Computed values

When gaseous RhH2(CH3O)(CO)3 is calculated with ωB97X-D3(BJ), the μ is 2.74 D. We ran HSE06 ΔSCF on r2SCAN+rVV10 geometries on a Zr atom (bonded to 4 N, and to 2 O of the surface) of intact adsorbed Zr(NMe2)4 on bare (-111) surface of monoclinic ZrO2 (coverage 0.75 per nm²) (remark: its lab check passed, but had no case like this; at best metastable, as a reacted form is lower; less sure for a transition metal in a compound) and found that its XPS chemical shift of Zr 3d5/2 from the substrate component is -1.14 eV. We ran RPBE on Ru in Fm-3m (under a constant hydrostatic tension of 2 GPa, in tension along [111], other stresses relaxed, stress and strain counted from the hydrostatic state) (remark: not checked against measurements; in r2SCAN an instability sets in before the peak) and found that its ideal tensile strength (ITS, first local maximum in true stress) is 44.3 GPa and its critical engineering strain ε_c at peak tensile stress is 17.5 %. We ran PBE0-D3(BJ)/SMD//B3LYP-D4 on the breaking of the Si-O bond in a cluster model of SiO2, SiF3-OSi(OH)3, on reaction with OH⁻ in the aqueous phase (6 further explicit waters, etchant at 1 mol/L, associative path) (remark: this method missed its lab check) and found that its Gibbs free energy of activation ΔG‡ at 25 °C for the greatest climb from the reactants or any previously reached minimum is 58.6 kJ/mol and its log₁₀(k_TST/s⁻¹) per bond (25 °C, [etchant] = 1 M) is 2.5. When Sr on Al's site in CuAu-ordered GaAlAs2 in P-4m2 (an ordered alloy) is calculated with DD-RSH-CAM (remark: a lower state may be missing; a charge may not be stable; a further charge may be stable; this method missed its lab check), the maximum stable charge state is 1 e. When the reactant complex of the gas-phase ligand exchange Zr(N(CH3)2)4 + Al(CH3)3 → Zr(N(CH3)2)3(CH3) + Al(N(CH3)2)(CH3)2 (singlet) is calculated with ωB97M-V//ωB97X-D3(BJ) (remark: not checked against measurements), the ΔH(298 K) relative to separated reactants is -128.0 kJ/mol. We ran rev-vdW-DF2 on a Cr monomer on bare TiC(100) (remark: the same calculation in r2SCAN+rVV10 missed its lab check on barriers) and found that its E_d (hopping, easiest direction) is 0.144 eV. We ran RPBE on a 2-atom Re cluster on Rh(111) (lowest form found, unreacted with the surface) (remark: the same calculation in r2SCAN+rVV10 missed its lab check) and found that its island binding energy per atom with respect to well-separated adatoms (> 0 if bound) is 0.39 eV, its binding energy of one atom to the rest of the adsorbed cluster, relative to an isolated adatom (positive if bound) is 0.78 eV, its formation energy per atom with respect to bulk metal is 2.06 eV and its binding energy per atom relative to free atoms (positive = bound) is 4.99 eV. When a defect pair of a germanium atom occupying an aluminum lattice site and an oxygen atom occupying a nitrogen lattice site (Ge_Al–O_N) in aluminium nitride (charge 0, Cs symmetry, atom: the defect's O, with 3 Al as neighbours) is calculated with RPBE at r2SCAN's lattice, the highest single-atom vibrational wavenumber with all other atoms frozen is 621 cm^-1. We ran G₀W₀@r2SCAN + r2SCAN relaxation energies on chlorine at an interstitial site (Cl_i) in β-gallium sesquioxide (remark: a lower state may be missing; an unsure finite-size correction; the carriers may be the host's own; a charge may not be stable; the host's gap may be too narrow; not converged with the cell's size; not checked against measurements) and found that its charge-state transition level (3+/2+) referenced to the VBM is 0.73 eV. We ran rev-vdW-DF2//r2SCAN+rVV10 on the reaction O-H* + O-Zn(OH)* → (O)2Zn* + H2O (condensation; following O-H* + ZnMe2 → O-ZnMe* + CH4 and then O-ZnMe* + H2O → O-Zn(OH)* + CH4; the grafted Zn is bonded to one O and one OH of the surface) on hydroxylated wurtzite ZnO(0001) (5.6 bridging OH nm⁻²) (1.08 nm² cell) (remark: not checked against measurements; may be largely strain; the polar slab has an unscreened field) and found that its E_a is 1.02 eV, its backward barrier from the adsorbed products is -0.02 eV and its effective energy barrier including the desorption step (largest climb from any state to any later state) is 1.89 eV. When CO2 adsorption on GaN(0001) covered by OH on 0.75 and H2O on 0.25 of the top Ga atoms (coverage 0.95 per nm², reacted: CHO3 (with OH from the surface, on Ga)) is calculated with ωB97M-V//r2SCAN+rVV10 (remark: not checked against measurements; the slab has an unscreened polarization field; the surface is metastable, as it has a lower form; other products may be lower), the reactive adsorption energy from the gas (negative if exothermic) is -0.46 eV. We ran rev-vdW-DF2 on the band of the C-C stretch of CH3 bonded to C (mixed with the rock of CH3 bonded to C; skeletal bend at C bonded to three C and N; the highest in wavenumber of 4 such; 2 modes per cell) at the reacting site before the step O-SiH2(NHtBu)* + H2O → O-SiH2(OH)* + tBuNH2 (earlier: SiH2(NHtBu)2 binds at O-H and loses NHtBu as tBuNH2) on amorphous InGaZnO4 surface model (OH coverage = 6.9 nm⁻²) (1.2 nm² cell) (remark: one small patch, and a learned potential made the glass) and found that its mean internuclear distance r of the bonds taking part in the stretch is 1.535 angstrom. When adsorbed AlH(CH3)2 on IrAl(110) (mixed Al/Ir termination, Al precoverage 3.9 nm⁻²) (1.02 nm² cell) is calculated with rev-vdW-DF2 (remark: this method missed its lab check on clean surfaces; it may split as it lands; a bond is so stretched that an adsorbate may be little more than its pieces; the clean surface was searched harder than the layer), the ΔΔE_ads vs. clean surface (positive = weaker binding) is 1.07 eV. When a defect pair of a substitutional zinc atom and carbon at an interstitial site (Zn_Si–C_i) in elemental silicon (net spin 1 μB at charge +1 and 0 μB at charge 0) is calculated with hybrid DFT (HSE06) (remark: it has rearranged away from the named sites; the same atoms are lower as another defect), the mass-weighted lattice relaxation ΔQ between the +1 and 0 charge states is 4.59 amu^½ Å and the largest shift in atomic position between the relaxed +1 and 0 charge states is 0.48 angstrom. When an O atom (bonded to 3 Al at 1.80 to 2.01 Å; 5.1 Å from the defect's centre; 3.2 Å into the amorphous Al2O3 from the interface) at an O vacancy (charge +2; 1.2 Å into the amorphous Al2O3 from the interface) in a stack of amorphous Al2O3 on amorphous InGa3Zn2O8 is calculated with hybrid DFT (HSE06) (remark: one small model of the interface; includes a wider rearrangement of the stack; atoms move off their sites), the ground-state intrinsic atomic orbital charge q_IAO of O is -0.89 e. When SiH2F2(a) → SiH2F(a) + F(a) on Ti5Si3(0001)-Si/Ti is calculated with r2SCAN+rVV10//rev-vdW-DF2 (remark: not checked against measurements; run without spin, with rev-vdW-DF2's change with spin added; the program warned about an electronic state), the reaction energy with each species adsorbed separately is -1.01 eV. When Si on Hf's site next to Zr on Hf's site in HfO2 in Pca21 (charge -1, spin 1/2, about C1 symmetry, nucleus: O with 1 Si at 1.69 Å, 1 Hf at 2.08 Å and 1 Zr at 2.26 Å, 1.69 Å from the atom with the most spin) is calculated with r2SCAN on HSE06 geometries (remark: the electron may be partly the host's own; in a test radical the isotropic part was over 25% off the all-electron value), the isotropic ¹⁷O hyperfine constant A_iso is -35.3 MHz and the A_dip(¹⁷O) (A∥ = A_iso + 2A_dip) is -6.00 MHz. When Bi_P substitutional defect at a 90° Shockley partial with P core in indium monophosphide in F-43m, cubic (Burgers vector 1/6⟨112⟩, line along ⟨110⟩, glide plane (111), core structure: glide set, with the double-period reconstruction, one defect per 16.7 Å of line) is calculated with DFT (r2SCAN), the nearest-neighbour distance of Bi in the bulk, charge state 0 is 2.80 angstrom, the Löwdin atomic charge on Bi in the bulk (q = 0) is -0.04 e and the defect-induced volume change upon relaxation in the bulk, charge 0 is 20.3 Å3. When one additional O atom incorporated in an amorphous Ru72B28 matrix (mean over cells, without zero-point energy) is calculated with DFT (r2SCAN) (remark: not checked against measurements; a most stable site has a host atom moved to another place, and a lower one may have been missed; an unconverged hop may be higher; leaves out a cell with no converged saddle; for H in metallic glasses such barriers are mostly above the measured ones; a learned potential made the glass), the activation energy of the diffusion coefficient is 1.74 eV. When the band of the torsion of OH bonded to Si (mixed with the motion of the slab's own bonds; 2 modes per cell) at the reacting site before the step O-H* + MoO2Cl2 → O-MoO2Cl* + HCl on 4H-SiC(0001) slab with one OH adsorbed on every first-layer Si atom (1.0 nm² cell) is calculated with rev-vdW-DF2 (remark: not checked against measurements; an idealized termination; less sure, as it couples to atoms that were held), the surface-normal component of the infrared intensity per cell is 0.1 km/mol. We ran RPBE//rev-vdW-DF2 on CHCHO* dissociation to CHCO* + H* at the (100) surface of iridium (remark: the saddle has no imaginary mode on a rigid slab; the saddle is mainly another motion than the bond's breaking) and found that its activation energy from the adsorbed reactant is 0.50 eV. We ran hybrid DFT (HSE06) on a defect pair of an aluminum atom occupying a silicon lattice site and potassium at an interstitial site (Al_Si–K_i) in alpha-quartz silicon(IV) oxide in P3221, trigonal (in its lowest form at each charge) (remark: depends on the cell's size; not checked against measurements) and found that its relaxation volume in charge state 0 is 44.1 Å3, its slope of the defect formation energy versus biaxial strain in the (001) plane (tensile positive) for charge state 0 is -187 meV/%, its strain derivative of the defect formation energy for uniaxial stress along [100] (tensile strain positive), charge state 0, minimum over defect orientations is -119 meV/% and its maximum ∂E_form/∂ε over orientations, uniaxial tension along [100] with lateral relaxation, charge state 0 is -66 meV/%. When an O atom (neighbours Zn at 2.02 Å (which has 4 O), In at 2.04 Å (4 O), Zn at 2.13 Å (4 O), In at 2.23 Å (6 O); 2.51 Å from the defect) at an O vacancy (charge +2; the missing O was bonded to 2 In and 2 Zn; nearest metals In at 2.1 Å, Zn at 2.2 Å, In at 2.6 Å, Zn at 2.8 Å and In at 3.4 Å) in amorphous 5:1:3 indium-gallium-zinc oxide (1 eV broadening, energy scale calibrated to ZnO's measured peak) is calculated with r2SCAN with a full core hole (remark: such values missed their lab check; a learned potential made the glass), the O K-edge XANES onset energy at σ = 0.25 Mb is 531.19 eV, the centre of gravity of the oxygen K-edge X-ray absorption spectrum over 528–548 eV is 538.08 eV, the location of the 1st of 3 maxima in the O K-edge absorption cross-section is 535.6 eV, the energy position of oxygen K-edge XANES peak 2 of 3 is 538.7 eV and the energy of the 3rd of 3 absorption maxima at the oxygen K edge is 540.7 eV. When AlCpCl2 adsorbed on Al-terminated NiAl(100) is calculated with RPBE//rev-vdW-DF2 (remark: the same calculation in rev-vdW-DF2 missed its lab check; an adsorbate's ring lies on the surface, and has nearly left its metal; some starts fell apart, so it may be short-lived), the adsorption energy ΔE_ads (exothermic negative) is -1.71 eV and the E_f (vs. Al(s), CH4(g), HCl(g), H2(g)) is 2.71 eV. When Pd on C's site in Mo2C in Pbcn (rich limits set by the pure elements or spontaneous vacancies, ignoring other compounds) is calculated with PBEsol on r2SCAN geometries (remark: not checked against measurements), the heat of solution of bulk palladium at the Mo-rich limit is 5.07 eV and the heat of solution of bulk palladium at the C-rich limit is 5.68 eV. We ran TASK on r2SCAN geometries on InSb (F-43m) with Tl on 3.12% of the In sites (4.5×10²⁰ cm⁻³) (periodic array of neutral dopants, at the undoped r2SCAN+rVV10 lattice, no spin-orbit coupling) (remark: not checked against measurements) and found that its M_rms·V_cell for dopant scattering of electrons (q = 0.83 Å⁻¹, states 0.74 eV from E_c) is 110 eV Å³. We ran LAK on r2SCAN geometries on ZnO (P63mc) with Ta on 1.39% of the Zn sites (5.9×10²⁰ cm⁻³) (periodic array of neutral dopants, at the undoped r2SCAN lattice, site symmetry 3m, no spin-orbit coupling) (remark: not checked against measurements; another form is close in energy, and other methods may prefer it) and found that its E_F − E_C (rigid-band approximation, undoped host at the same electron concentration) is 0.835 eV and its electronic density of states at E_F from the undoped band structure, rigidly filled with the same number of conduction electrons is 1.4e+21 per eV per cm³. We ran DFT (r2SCAN) on Pt on Ru's site in amorphous Ru46W28N26 (mean over sites) (remark: a learned potential made the glass) and found that its Bader charge of Pt is -0.54 e, its atomic volume of Pt from Bader analysis is 16.9 Å3, its magnetic moment of the platinum atom, m(Pt) is 0 Bohr magnetons and its d_min(Pt–X), X = any neighbouring atom is 2.17 angstrom. We ran PBEsol on rescaled r2SCAN geometries on an isolated [10-10] wire in vacuum, 0.58 nm in diameter, of tantalum disilicide in P6222, hexagonal (15 atoms per repeat, as Ta5Si10, 300 K, current along the wire) (remark: not checked against measurements; partly reconstructed from the ideal cut) and found that its ballistic conductance G_b is 1.76 G₀, its area-normalized ballistic conductance is 0.524 ×10¹⁵ S/m², its ballistic conductance per unit area relative to bulk is 1.46 and its CRTA conductivity divided by the bulk value at identical τ is 1.75. When the gas-phase dissociative electron attachment e⁻ + PH2(hmds) → PH(hmds) + H⁻ (hmds: bis(trimethylsilyl)amido) is calculated with ωB97M-V//ωB97X-D3(BJ) (remark: not checked against measurements), the 0 K thermochemical limit for the reaction is 2.41 eV. When a surface Ni atom (bonded to 6 Si, and to Ti of the adsorbate; 1.4 Å below the adsorbate-free surface's top heavy atom) beside intact adsorbed Ti(OMe)4 on NiSi(010) (clean surface, Pnma indexing, b = shortest axis) (coverage 0.89 per nm²) is calculated with r2SCAN ΔSCF on r2SCAN+rVV10 geometries (remark: its lab check passed, but had no case like this; the thin slab distorts; the surface is metastable, as it has a lower form; partly dissociated, with a bond stretched by over 18%; its calibration, in a metal, may not carry over), the BE(Ni 2p3/2) relative to the Fermi edge with single-line experimental calibration is 853.50 eV.